Sr2InTaO6 (strontium indium tantalum oxide) (I4/m, #87), electron carriers
functional: HSE06+SOC
Seebeck coefficient at 600 K and a carrier concentration of 1e+18 cm⁻³: -608 uV/K
Seebeck coefficient at 600 K and a carrier concentration of 1e+19 cm⁻³: -411 uV/K
Seebeck coefficient at 600 K and a carrier concentration of 1e+20 cm⁻³: -224 uV/K
Seebeck coefficient at 600 K and a carrier concentration of 1e+21 cm⁻³: -99 uV/K

CdC2H3PO3·H2O (Pmn21), holes
functional: HSE06+SOC
Seebeck coefficient at 600 K and a carrier concentration of 1e+18 cm⁻³: 699 uV/K
Seebeck coefficient at 600 K and a carrier concentration of 1e+19 cm⁻³: 500 uV/K
Seebeck coefficient at 600 K and a carrier concentration of 1e+20 cm⁻³: 303 uV/K
Seebeck coefficient at 600 K and a carrier concentration of 1e+21 cm⁻³: 113 uV/K

Ca2Bi2O5 (calcium bismuth oxide) (P-1, #2), electron carriers
functional: r2SCAN+SOC
Seebeck coefficient at 600 K and a carrier concentration of 1e+21 cm⁻³: -64 uV/K

YAg2ScO4 (P-3m1), electrons
functional: HSE06+SOC
Seebeck coefficient at 600 K and a carrier concentration of 1e+21 cm⁻³: -63 uV/K